Computed values

Crystal	Case	Functional	Remark	Result
amorphous SiO2 with 4.1 OH per nm²	Nb atom (bonded to 5 Cl, and to O of the surface) of intact adsorbed NbCl5, coverage 0.69 per nm²	HSE06 ΔSCF on r2SCAN+rVV10 geometries	its lab check passed, but had no case like this; one small patch, and a learned potential made the glass; the surface is metastable, as it has a lower form; its calibration, in a metal, may not carry over; less sure for a transition metal in a compound	Nb 3d5/2 XPS binding energy referred to the vacuum level of the surface before adsorption and calibrated to a single measured peak 213.85 eV
gaseous pentakis(dimethylamido)niobium (Nb(NMe2)5)	Nb atom (bonded to 5 N), free molecule	HSE06 ΔSCF on r2SCAN+rVV10 geometries	its lab check passed, but lacked some of these elements; its calibration, in a metal, may not carry over; less sure for a transition metal in a compound	niobium 3d5/2 ionisation energy referred to the vacuum level and calibrated against one measured line 210.14 eV